Simulation summary

When Ti on Zr's site in monoclinic ZrO2 (P21/c) (charge +2, spin 1, about C1 symmetry, nucleus: O with 1 Ti at 2.17 Å, 2 Zr at 2.19 to 2.20 Å and 3 O at 2.38 to 2.48 Å, 2.47 Å from the atom with the most spin) is calculated with r²SCAN on HSE06 geometries (remark: a lower, rearranged state exists; in a test radical the isotropic part was over 25% off the all-electron value), the isotropic ¹⁷O hyperfine coupling a is -42.2 MHz and the axial ¹⁷O hyperfine coupling b (A∥ = a + 2b) is -50.4 MHz. We ran BEEF-vdW on rescaled rev-vdW-DF2 geometries on Al in place of one Ni atom 4.2 Å below the Al/Ni-terminated NiAl(110) surface (remark: the same calculation in rev-vdW-DF2 missed its lab check on pure metals) and found that its substitution energy (Al taken from solid Al, Ni returned to ferromagnetic solid Ni) is 1.66 eV. We ran RPBE//rev-vdW-DF2 on atomic Si adsorbed on Si-terminated NbSi2(10-12) (remark: the same calculation in rev-vdW-DF2 missed its lab check) and found that its formation energy (against SiH4(g) and H2(g)) is -0.14 eV. When bis(ethylcyclopentadienyl)ruthenium adsorbed on a full inhibitor layer of (dimethylamino)trimethylsilane (bound by SiMe3(NMe2) + H* → SiC3H9* + C2H7N; 2.5 per nm²) on model ruthenium native oxide, disordered RuO2 on Ru(0001), OH density 3.8 per nm² (simulation cell cross-section 1.57 nm²) is calculated with transition-state theory on r²SCAN+rVV10 (remark: not checked against measurements; one patch of a glass that a learned potential made; with estimated vibrations), the Arrhenius activation energy of molecular desorption (250 °C) is 0.60 eV, the log10 of the prefactor of molecular desorption in s⁻¹ (250 °C) is 18.2, the log10 of the rate constant of molecular desorption in s⁻¹ (150 °C) is 11.1 and the log10 of the rate constant of molecular desorption in s⁻¹ (250 °C) is 12.5. We ran RPBE//rev-vdW-DF2 on the (10-11) face of Pd2Si (palladium silicide) (P-62m, hexagonal) (outer planes as cut: Si/PdSi/Si/Pd at depths of 0.0/0.5/1.0/1.2 Å) (remark: not checked against measurements) and found that its surface energy (at mid-range chemical potentials) is 1.25 J/m². When an isolated neutral Mn–Kr atom pair (in the lowest electronic state located) is calculated with scalar-relativistic r²SCAN, the highest occupied orbital energy (3.25 Å apart) is -4.26 eV, the highest occupied orbital energy (3.5 Å apart) is -4.38 eV and the highest occupied orbital energy (3.75 Å apart) is -4.46 eV. We ran transition-state theory on r²SCAN+rVV10 on the reaction Hf(NEtMe)4 → C12H31HfN4* + H* (by C-H scission; Hf(NEtMe)4 = tetrakis(ethylmethylamido)hafnium) at a full inhibitor layer of ethanol (bound by EtOH → C2H5O* + ½ H2; 5.7 per nm²) on bare Ru(0001) (1.57 nm² cell, gas at 10 Pa) (remark: not checked against measurements; a product has no bond to the surface, and might desorb; an unconfirmed saddle; the inhibitors move aside, over an unknown barrier; with estimated vibrations) and found that its log10 of the reverse rate constant in s⁻¹ (250 °C) is 9.2. We ran r²SCAN+rVV10 on r²SCAN geometries on the recoil ejection of SiF from the surface of α-cristobalite SiO2(101) with 4.9 F per nm² (kick along the outward normal to the group SiF as a whole, which has 3 Si-O bonds to the surface and whose Si lies 1.45 Å below the highest atom, 1.63 nm² cell at 0 K) (remark: not checked against measurements) and found that its frozen-atom removal energy (to take neutral SiF far away with every atom frozen) is 16.32 eV.